DFT results

Ge₂BiSbTe₅ (space group P1), neutral vacant Sb site (VSb) (site 2 of 2), 36-atom supercell, referenced to the pure elements by DFT-LDA (remark: doubtful: it includes the strain energy of another functional's geometry) → energy of formation 1.28 eV
Sr₃CdIrO₆ (space group R3̄c) by r2SCAN meta-GGA → largest on-site spin moment 0.428 μB
As₄P₃I₃ (space group Cm), two-dimensional structure, thickness of 4 layers by r2SCAN+D4 → density of states within about 0.2 eV of the Fermi energy 0.318 states/eV per atom
Na2MnCl4 (space group Pbam) by BLYP → largest on-site spin moment 4.472 μB